Simulation summary

crystal, space group, functional, remark, largest atomic magnetic moment [μB], μ_0M_s [T], Fermi-level spin polarization magnitude [%], min(E_non-FM) − E_FM [meV per magnetic atom]
MnPdP, P-62m, DFT-r2SCAN, -, 3.91, 0.00, 0.0, -15.2
iron(II) chromate, I4_1md, r²SCAN+U, the magnetic order is undecided, 3.63, 1.21, 100, 2